DFT results

defect chalcopyrite ZnIn2Te4; r²SCAN+rVV10; net magnetization 0.00 μB/atom